## Ni-substituted hexagonal MoSi₂(10-11) (one Mo site, 1.7 Å below the Si-terminated surface)
r2SCAN+rVV10 on rescaled rev-vdW-DF2 geometries results
remark: the same calculation in rev-vdW-DF2 missed its lab check on pure metals
substitution energy relative to bulk Mo and ferromagnetic bulk Ni: 1.10 eV
ΔE_seg (this site minus the equivalent site at 4.6 Å depth): -0.74 eV